* amorphous In-Ga-O with In:Ga = 1:5, Ga atom (bonded to 4 O; to 5 O without the defect; 2.56 Å from the defect) at an O vacancy (charge +2; the missing O was bonded to 3 Ga; nearest metals Ga at 2.2 Å, Ga at 2.6 Å, Ga at 2.9 Å, Ga at 3.1 Å and Ga at 3.1 Å): HSE06 on r²SCAN geometries (remark: such values missed their lab check; a learned potential made the glass) quadrupole coupling C_Q of ⁷¹Ga -20.8 MHz
* amorphous In-Ga-O with In:Ga = 2:1, O atom (bonded to 3 In and 1 Ga; 3.35 Å from the defect) at an O vacancy (charge +2; the missing O was bonded to 4 In; nearest metals In at 2.1 Å, In at 2.2 Å, In at 2.4 Å, In at 2.7 Å and In at 3.2 Å): LAK on r²SCAN geometries (remark: such values missed their lab check; a learned potential made the glass) quadrupole coupling C_Q of ¹⁷O 1.62 MHz
* gaseous Zr(NHMe)(NMe2)3, name: tris(dimethylamido)(methylamido)zirconium: ωB97X-D3(BJ) Hirshfeld charge on the Zr atom 0.68 e, Hirshfeld charge on the methylamido ligand -0.19 e, least positive Hirshfeld charge on one dimethylamido ligand -0.18 e, most positive Hirshfeld charge on one dimethylamido ligand -0.15 e
* H-precovered GaN(0001), reaction site excepted, reaction N2H4(g) + CH3* → N2H3* + CH4(g) (exchange with a surface group; the molecule's H atom bonds to the surface group's C atom, and the rest of the molecule stays on the surface) at a surface Ga atom, three out of four top-layer atoms carry H, as does an Ga next to the site, 1.05 nm² simulation cell: r²SCAN+rVV10 zero-point correction to the activation barrier (from the adsorbed state) -0.18 eV, zero-point correction to the transition-state energy (relative to the separated reactants) -0.07 eV, zero-point correction to the adsorption energy before reaction 0.12 eV, zero-point correction to the reaction energy (from the separated reactants to the separated products) -0.01 eV